Calculated properties

compound	space group	system	method	remark	result
zinc-blende boron monophosphide	F$\bar{4}$3m	holes	r2SCAN+SOC	-	Seebeck coefficient at 600 K (doping 1e+18 per cm³) 606 μV/K; Seebeck coefficient at 600 K (doping 1e+19 per cm³) 408 μV/K; Seebeck coefficient at 600 K (doping 1e+20 per cm³) 217 μV/K; Seebeck coefficient at 600 K (doping 1e+21 per cm³) 71 μV/K
Rb$_2$PaF$_7$	C2/c	holes	r2SCAN+SOC	The holes are so heavy that they may hop rather than move in bands, which the calculation assumes	Seebeck coefficient at 600 K (doping 1e+18 per cm³) 791 μV/K; Seebeck coefficient at 600 K (doping 1e+19 per cm³) 593 μV/K; Seebeck coefficient at 600 K (doping 1e+20 per cm³) 394 μV/K; Seebeck coefficient at 600 K (doping 1e+21 per cm³) 196 μV/K
La$_3$Au$_3$Bi$_4$	I$\bar{4}$3d	holes	r2SCAN+SOC	The undoped crystal's own electrons and holes change the coefficient by 10 μV/K or more up to 10¹⁸ per cm³ at 300 K, up to 10²⁰ at 600 K and up to 10²⁰ at 900 K, and the second set's often at heavier doping and lower temperature too. Those values, of which some even have their sign reversed, hang on the gap, and on giving electrons and holes the same relaxation time. r2SCAN usually makes a gap too narrow. HSE06 gives these bands a gap of 0.49 eV	Seebeck coefficient at 600 K (doping 1e+18 per cm³) -244 μV/K; Seebeck coefficient at 600 K (doping 1e+19 per cm³) 51 μV/K; Seebeck coefficient at 600 K (doping 1e+20 per cm³) 299 μV/K; Seebeck coefficient at 600 K (doping 1e+21 per cm³) 117 μV/K
P2O5	Fdd2	electrons	HSE06+SOC	-	Seebeck coefficient at 600 K (doping 1e+18 per cm³) -504 μV/K; Seebeck coefficient at 600 K (doping 1e+19 per cm³) -308 μV/K; Seebeck coefficient at 600 K (doping 1e+20 per cm³) -132 μV/K
GaZr2(PO4)3	R-3c	holes	HSE06+SOC	The holes are so heavy that they may hop rather than move in bands, which the calculation assumes	Seebeck coefficient at 600 K (doping 1e+18 per cm³) 761 μV/K; Seebeck coefficient at 600 K (doping 1e+19 per cm³) 563 μV/K; Seebeck coefficient at 600 K (doping 1e+20 per cm³) 364 μV/K; Seebeck coefficient at 600 K (doping 1e+21 per cm³) 158 μV/K
C$_{14}$H$_{18}$CdO$_{12}$S$_2$	P$\bar{1}$	holes	r2SCAN+SOC	The holes are so heavy that they may hop rather than move in bands, which the calculation assumes	Seebeck coefficient at 600 K (doping 1e+18 per cm³) 744 μV/K; Seebeck coefficient at 600 K (doping 1e+19 per cm³) 546 μV/K; Seebeck coefficient at 600 K (doping 1e+20 per cm³) 348 μV/K; Seebeck coefficient at 600 K (doping 1e+21 per cm³) 151 μV/K
Se$_2$S	P1	holes	r2SCAN+SOC	The undoped crystal's own electrons and holes change the coefficient by 10 μV/K or more up to 10¹⁸ per cm³ at 900 K, and the second set's often at heavier doping and lower temperature too. Those values hang on the gap, and on giving electrons and holes the same relaxation time. r2SCAN usually makes a gap too narrow. HSE06 gives these bands a gap of 1.95 eV	Seebeck coefficient at 600 K (doping 1e+18 per cm³) 733 μV/K; Seebeck coefficient at 600 K (doping 1e+19 per cm³) 535 μV/K; Seebeck coefficient at 600 K (doping 1e+20 per cm³) 339 μV/K; Seebeck coefficient at 600 K (doping 1e+21 per cm³) 158 μV/K
CuSc$_5$S$_8$	F$\bar{4}$3m	electrons	HSE06+SOC	-	Seebeck coefficient at 600 K (doping 1e+18 per cm³) -635 μV/K; Seebeck coefficient at 600 K (doping 1e+19 per cm³) -438 μV/K; Seebeck coefficient at 600 K (doping 1e+20 per cm³) -247 μV/K; Seebeck coefficient at 600 K (doping 1e+21 per cm³) -90 μV/K
KSn(SO4)F	P-1	electrons	r2SCAN+SOC	-	Seebeck coefficient at 600 K (doping 1e+18 per cm³) -709 μV/K; Seebeck coefficient at 600 K (doping 1e+19 per cm³) -511 μV/K; Seebeck coefficient at 600 K (doping 1e+20 per cm³) -317 μV/K; Seebeck coefficient at 600 K (doping 1e+21 per cm³) -142 μV/K
Ba$_2$ZnS$_3$	Pnma	holes	HSE06+SOC	-	Seebeck coefficient at 600 K (doping 1e+18 per cm³) 644 μV/K; Seebeck coefficient at 600 K (doping 1e+19 per cm³) 446 μV/K; Seebeck coefficient at 600 K (doping 1e+20 per cm³) 255 μV/K; Seebeck coefficient at 600 K (doping 1e+21 per cm³) 91 μV/K
Ba$_3$Y$_2$O$_6$	I4/mmm	electrons	r2SCAN+SOC	-	Seebeck coefficient at 600 K (doping 1e+18 per cm³) -617 μV/K; Seebeck coefficient at 600 K (doping 1e+19 per cm³) -419 μV/K; Seebeck coefficient at 600 K (doping 1e+20 per cm³) -221 μV/K; Seebeck coefficient at 600 K (doping 1e+21 per cm³) -50 μV/K
Be$_2$SnGeAs$_4$	I$\bar{4}$	electrons	r2SCAN+SOC	The undoped crystal's own electrons and holes change the coefficient by 10 μV/K or more up to 10¹⁸ per cm³ at 900 K, and the second set's often at heavier doping and lower temperature too. Those values hang on the gap, and on giving electrons and holes the same relaxation time. r2SCAN usually makes a gap too narrow. HSE06 gives these bands a gap of 1.19 eV	Seebeck coefficient at 600 K (doping 1e+18 per cm³) -568 μV/K; Seebeck coefficient at 600 K (doping 1e+19 per cm³) -372 μV/K; Seebeck coefficient at 600 K (doping 1e+20 per cm³) -193 μV/K; Seebeck coefficient at 600 K (doping 1e+21 per cm³) -83 μV/K
RbSmS2	R-3m	electrons	r2SCAN+SOC	-	Seebeck coefficient at 600 K (doping 1e+18 per cm³) -625 μV/K; Seebeck coefficient at 600 K (doping 1e+19 per cm³) -427 μV/K; Seebeck coefficient at 600 K (doping 1e+20 per cm³) -235 μV/K; Seebeck coefficient at 600 K (doping 1e+21 per cm³) -82 μV/K
Te$_2$O$_3$F$_2$	P$\bar{1}$	holes	HSE06+SOC	-	Seebeck coefficient at 600 K (doping 1e+18 per cm³) 760 μV/K; Seebeck coefficient at 600 K (doping 1e+19 per cm³) 561 μV/K; Seebeck coefficient at 600 K (doping 1e+20 per cm³) 363 μV/K; Seebeck coefficient at 600 K (doping 1e+21 per cm³) 167 μV/K
TlSe-type InGaSe$_2$	-	holes	r2SCAN+SOC	The undoped crystal's own electrons and holes change the coefficient by 10 μV/K or more up to 10²⁰ per cm³ at 300 K, up to 10²⁰ at 600 K and up to 10²⁰ at 900 K, and the second set's often at heavier doping and lower temperature too. Those values hang on the overlap, and on giving electrons and holes the same relaxation time. r2SCAN can close a real gap. HSE06 gives these bands a gap of 0.10 eV	Seebeck coefficient at 600 K (doping 1e+18 per cm³) 19 μV/K; Seebeck coefficient at 600 K (doping 1e+19 per cm³) 30 μV/K; Seebeck coefficient at 600 K (doping 1e+20 per cm³) 95 μV/K; Seebeck coefficient at 600 K (doping 1e+21 per cm³) 41 μV/K
Na2GeS3	P21/c	electrons	r2SCAN+SOC	-	Seebeck coefficient at 600 K (doping 1e+18 per cm³) -648 μV/K; Seebeck coefficient at 600 K (doping 1e+19 per cm³) -452 μV/K; Seebeck coefficient at 600 K (doping 1e+20 per cm³) -268 μV/K; Seebeck coefficient at 600 K (doping 1e+21 per cm³) -109 μV/K
Ba$_2$Mg$_2$P$_3$	C2/m	holes	r2SCAN+SOC	The undoped crystal's own electrons and holes change the coefficient by 10 μV/K or more up to 10¹⁸ per cm³ at 600 K and up to 10¹⁹ at 900 K, and the second set's often at heavier doping and lower temperature too. Those values, of which some even have their sign reversed, hang on the gap, and on giving electrons and holes the same relaxation time. r2SCAN usually makes a gap too narrow. HSE06 gives these bands a gap of 0.94 eV	Seebeck coefficient at 600 K (doping 1e+18 per cm³) 370 μV/K; Seebeck coefficient at 600 K (doping 1e+19 per cm³) 402 μV/K; Seebeck coefficient at 600 K (doping 1e+20 per cm³) 210 μV/K; Seebeck coefficient at 600 K (doping 1e+21 per cm³) 26 μV/K
Ruddlesden–Popper Cs$_2$SnI$_2$Cl$_2$	-	electrons	r2SCAN+SOC	-	Seebeck coefficient at 600 K (doping 1e+18 per cm³) -504 μV/K; Seebeck coefficient at 600 K (doping 1e+19 per cm³) -307 μV/K; Seebeck coefficient at 600 K (doping 1e+20 per cm³) -128 μV/K; Seebeck coefficient at 600 K (doping 1e+21 per cm³) -57 μV/K
MgHg$_2$Te$_3$	Cc	electrons	HSE06+SOC	-	Seebeck coefficient at 600 K (doping 1e+18 per cm³) -266 μV/K; Seebeck coefficient at 600 K (doping 1e+19 per cm³) -108 μV/K
technetium trioxide fluoride	P2$_1$/c	holes	HSE06+SOC	The holes are so heavy that they may hop rather than move in bands, which the calculation assumes	Seebeck coefficient at 600 K (doping 1e+18 per cm³) 819 μV/K; Seebeck coefficient at 600 K (doping 1e+19 per cm³) 620 μV/K; Seebeck coefficient at 600 K (doping 1e+20 per cm³) 422 μV/K; Seebeck coefficient at 600 K (doping 1e+21 per cm³) 225 μV/K
sodium acid fluoride	R$\bar{3}$m	electrons	HSE06+SOC	-	Seebeck coefficient at 600 K (doping 1e+18 per cm³) -522 μV/K; Seebeck coefficient at 600 K (doping 1e+19 per cm³) -326 μV/K; Seebeck coefficient at 600 K (doping 1e+20 per cm³) -145 μV/K
AuGeP	C2	electrons	r2SCAN+SOC	The undoped crystal's own electrons and holes change the coefficient by 10 μV/K or more up to 10¹⁸ per cm³ at 600 K and up to 10¹⁹ at 900 K, and the second set's often at heavier doping and lower temperature too. Those values, of which some even have their sign reversed, hang on the gap, and on giving electrons and holes the same relaxation time. r2SCAN usually makes a gap too narrow. HSE06 gives these bands a gap of 0.57 eV	Seebeck coefficient at 600 K (doping 1e+18 per cm³) -200 μV/K; Seebeck coefficient at 600 K (doping 1e+19 per cm³) -316 μV/K; Seebeck coefficient at 600 K (doping 1e+20 per cm³) -177 μV/K; Seebeck coefficient at 600 K (doping 1e+21 per cm³) -96 μV/K
Zr$_3$O$_3$N$_2$	Cm	holes	r2SCAN+SOC	-	Seebeck coefficient at 600 K (doping 1e+18 per cm³) 766 μV/K; Seebeck coefficient at 600 K (doping 1e+19 per cm³) 568 μV/K; Seebeck coefficient at 600 K (doping 1e+20 per cm³) 370 μV/K; Seebeck coefficient at 600 K (doping 1e+21 per cm³) 171 μV/K
LaY3O6	Ia-3	holes	r2SCAN+SOC	-	Seebeck coefficient at 600 K (doping 1e+18 per cm³) 786 μV/K; Seebeck coefficient at 600 K (doping 1e+19 per cm³) 587 μV/K; Seebeck coefficient at 600 K (doping 1e+20 per cm³) 389 μV/K; Seebeck coefficient at 600 K (doping 1e+21 per cm³) 196 μV/K